With r²SCAN and r²SCAN+rVV10, we obtain for BaSrS2 (R-3m) an electronic permittivity of 4.39, an ionic permittivity of 7.05, a refractive index of 2.09, a birefringence of 0.004, a reflectance below the gap of 0.125 and an electronic polarisability of 15.1 Å³ per formula unit.